{"compound": "indium(III) phosphide", "system": "Be dopant on an In site neighboring a P monovacancy (Be_{In}–V_{P}), net charge +2 e", "method": "r2SCAN meta-GGA", "average Bader charge of 3 P atoms 5.6 Å from the defect center [e]": -0.81}